According to r2SCAN meta-GGA, cubic SrTiO3 (Pm-3m) with Y at 12.5% of the Sr positions and a dopant density of 2.1 × 10²¹ /cm³ (regularly spaced neutral dopants, constrained to the pristine r2SCAN cell, no SO coupling) (remark: not checked against measurements; forms that distort the whole host were lower) has a free electrons per dopant of 1.

At the TASK on r2SCAN geometries level, Zn2SnO4 (P4122) doped with Cl on 1.56% of the O sites (7.7×10²⁰ cm⁻³) (periodic array of neutral dopants, site beside 3 Zn and 1 Sn, at the undoped r2SCAN lattice, no spin-orbit coupling) (remark: not checked against measurements) shows a free electrons per dopant of 1.

At the r2SCAN on r2SCAN+rVV10 geometries level, chlorine-doped γ-InSe, R3m, with Cl substituting for 6.25% of the Se atoms (1.1×10²¹ /cm³) (bulk layered crystal, ordered array of neutral dopants, site bonded to 3 In in the upper half of its layer (along z), undoped r2SCAN+rVV10 lattice, no SOC) (remark: not checked against measurements; one dopant per cell can't show mixed charge states) shows a free electrons per dopant of 1.

According to LAK on r2SCAN geometries, cubic ZnS (F-43m) with Al on 1.56% of the Zn sites (4.0×10²⁰ cm⁻³) (periodic array of neutral dopants, at the undoped r2SCAN lattice, no spin-orbit coupling) (remark: not checked against measurements) has a free electrons per dopant of 1.

According to LAK on r2SCAN geometries, wurtzite CdS (P63mc) with Ga on 6.25% of the Cd sites (1.2×10²¹ cm⁻³) (periodic array of neutral dopants, at the undoped r2SCAN+rVV10 lattice, no spin-orbit coupling) (remark: not checked against measurements) has a free electrons per dopant of 1.

At the r2SCAN meta-GGA level, N-site-doped AlN (P63mc, [O]/([O]+[N]) = 6.25%, N_O = 3.0×10²¹ cm⁻³) (regularly spaced neutral dopants, constrained to the pristine r2SCAN cell, no SO coupling) (remark: not checked against measurements; one dopant per cell can't show mixed charge states) shows a free electrons per dopant of 1.

According to r2SCAN meta-GGA, MgZnO2 (Pmc21) with Zr on 3.12% of the Mg sites (6.6×10²⁰ cm⁻³) (ordered alloy, periodic array of neutral dopants, at the undoped r2SCAN lattice, no spin-orbit coupling) (remark: not checked against measurements) has a free electrons per dopant of 2.

At the LAK on r2SCAN geometries level, cubic SrTiO3 (Pm-3m) with H at 4.17% of the O positions and a dopant density of 2.1 × 10²¹ /cm³ (regularly spaced neutral dopants, constrained to the pristine r2SCAN cell, no SO coupling) (remark: not checked against measurements) shows a free electrons per dopant of 1.

At the r2SCAN meta-GGA level, AlSb (F-43m) at a substitutional Te doping level of 2.7×10²⁰ cm⁻³ (Sb-site dopant fraction x = 1.56%) (periodically repeated neutral impurity, at the pure host's r2SCAN+rVV10 lattice constants, SOC not included) (remark: not checked against measurements) shows a free electrons per dopant of 1.

At the TASK on r2SCAN geometries level, heavily doped InGaZnO4 (R3m) in which 1.4×10²¹ rhenium atoms per cm³ replace 11.1% of the zinc atoms (crystal with Ga layers and Zn layers kept apart, neutral dopants (q = 0) in a periodic array, cell vectors fixed at the undoped r2SCAN lattice, site symmetry 1, no spin-orbit interaction) (remark: not checked against measurements; another form is close in energy, and other methods may prefer it; one dopant per cell can't show mixed charge states) shows a free electrons per dopant of 1.

According to LAK on r2SCAN geometries, Se-substituted BP (F-43m, P-site dopant fraction 6.25%, dopant concentration 2.7×10²¹ cm⁻³) (regularly spaced neutral dopants, constrained to the pristine r2SCAN cell, no SO coupling) (remark: not checked against measurements) has a free electrons per dopant of 1.

According to r2SCAN meta-GGA, tin-doped P6₃mc InN with 2.78% substitution on the indium sublattice (8.9×10²⁰ dopant atoms/cm³) (regularly spaced neutral dopants, constrained to the pristine r2SCAN cell, no SO coupling) (remark: not checked against measurements) has a free electrons per dopant of 1.